Computed values

Rh5Ga2Ge (Pbam)
functional: r²SCAN
formation enthalpy: -0.57 eV/atom